Simulation summary

According to r2SCAN+rVV10, the etch step (*O)(*Si)(*SiCl)SiCl + Cl2(g) → (*O)(*Si)SiCl2 + *SiCl2 (Cl2 breaking the Si-Si dimer bond; O inserted in one of its back bonds) on Cl-terminated Si(100)-(2×1) (one Cl per dimer atom) (1.18 nm² supercell) (remark: this method missed its lab check on barriers; a lower path may exist; the molecule's second half may instead land elsewhere or escape) has a backward activation energy E_a,b of 2.74 eV. According to r²SCAN, ordinary oxygen site in the vicinity of the interface of amorphous Al2O3 on amorphous InGaZnO4 (3.9 Å into the amorphous InGaZnO4 from interface 2, total charge +1, reaction: O-H → H on another O, sought towards the channel's middle) (remark: one path at one site in one model; may include a change elsewhere in the stack; the products have a lower arrangement; not checked against measurements) has an energy of the transition state relative to the final state of 0.73 eV. According to r2SCAN+rVV10, near-interface oxygen vacancy in a-HfO2/a-In2O3 (2.6 Å into the amorphous In2O3 from interface 2, total charge 0, reaction: the O vacancy + H2 → 2 H on its cations) (remark: one path at one site in one model; may include a change elsewhere in the stack; not checked against measurements) has an energy of the transition state relative to the final state of 1.12 eV. At the HSE level, an O vacancy near the interface of orthorhombic Hf0.5Zr0.5O2(100) on amorphous Al2O3 (0.0 Å into the amorphous Al2O3 from interface 1, total charge 0, reaction: among the atoms of the O vacancy + H2, a step that breaks Al-H and Al-H and forms Zr-H and Hf-H) (remark: one path at one site in one model; a more direct path may be much lower; a higher saddle may be missing; more than one step, with one saddle converged; the products have a lower arrangement; not checked against measurements) shows an energy of the transition state relative to the final state of 0.95 eV. At the HSE level, V_N near the Si3N4/Al0.25Ga0.75N interface on the polar faces of Al0.25Ga0.75N (1.4 Å into the Al0.25Ga0.75N from interface 1, the metal face, (0001), of Al0.25Ga0.75N against Si3N4, total charge +2, reaction: H in the N vacancy → the vacancy + H on a nearby anion) (remark: one path at one site in one model; the products have a lower arrangement; not checked against measurements) shows an energy of the transition state relative to the final state of 1.22 eV and an energy difference between final and initial states, E_f − E_i of 1.12 eV. According to r2SCAN+rVV10, a trivalent silicon center bonded to one Si and two O atoms near the interface in SiO2-covered Si0.75Ge0.25(110) strained to match Si (1.4 Å into the amorphous SiO2 from interface 1, total charge 0, reaction: Si-H + HF → Si-F + H2) (remark: one path at one site in one model; the products have a lower arrangement; not checked against measurements) has an energy of the transition state relative to the final state of 2.07 eV and an energy difference between final and initial states, E_f − E_i of -0.62 eV. At the RPBE//r2SCAN+rVV10 level, the reaction N-AlMe2* + NH3 + NH3 → N-AlMe(NH2)* + CH4 + NH3 (co-reactant's ligand exchange; following N-H* + AlMe3 → N-AlMe2* + CH4; the grafted Al is bonded to one N and two NH2 of the surface) on β-Si3N4(0001) with 6.0 NH2 and 6.0 NH per nm² (1.50 nm² cell) (remark: r2SCAN+rVV10 missed its lab check on barriers; other bonds change too) shows an activation energy of the reverse reaction starting from the adsorbed products of 2.06 eV. According to r2SCAN+rVV10, an N DB with three Ga back bonds near the SiO2/(1-100) GaN interface (0.8 Å into the GaN from interface 1, total charge 0, reaction: N• + H2 → N-H + H) (remark: one path at one site in one model; the products have a lower arrangement; not checked against measurements) has an energy of the transition state relative to the final state of 0.46 eV and an energy difference between final and initial states, E_f − E_i of -0.40 eV. At the RPBE//r2SCAN+rVV10 level, the ligand transfer O* + CCl4 → O-CCl3* + Cl*, which hands Cl to a top Zn atom (originally bonded to 3 O) on bare wurtzite ZnO(10-10) (1.34 nm² cell) (remark: not checked against measurements; other bonds change too) shows an activation barrier in the reverse direction of 3.07 eV. At the ωB97M-V//r2SCAN+rVV10 level, the reaction GaCH3(g) + H* → GaH(CH3)* (insertion in a surface bond) at a surface Al atom on H-terminated AlN(0001) (75% H coverage of the top-layer atoms, lateral cell area 1.00 nm²) (remark: not checked against measurements; other bonds change too; the saddle may be that of another motion) shows a ΔE‡_rev of 1.53 eV. At the r²SCAN level, a carbon dangling bond back-bonded to three silicon atoms near the interface of Al2O3 with the (0001) face of 4H-SiC (0.9 Å into the 4H-SiC from interface 2, the C face, (000-1), of 4H-SiC against Al2O3, total charge +1, reaction: among the atoms of C-H + H in a bond of the channel, a step that breaks C-Si, C-H and Al-H and forms C-H and C-Al) (remark: one path at one site in one model; a more direct path may be much lower; the products have a lower arrangement; the same calculation in HSE06 missed its lab check) shows an energy of the transition state relative to the final state of 0.53 eV. According to r²SCAN, a Si dangling bond (backed by three Si, a centre of the Pb family) near the interface of SiO2 on (110) silicon (0.7 Å into the Si from interface 2, total charge 0, reaction: Si• + H2O → Si-OH + H) (remark: one path at one site in one model; the bonds that change differ from those named; the released atom ends up bonded, not free; the products have a lower arrangement; not checked against measurements) has an energy of the transition state relative to the final state of 0.59 eV.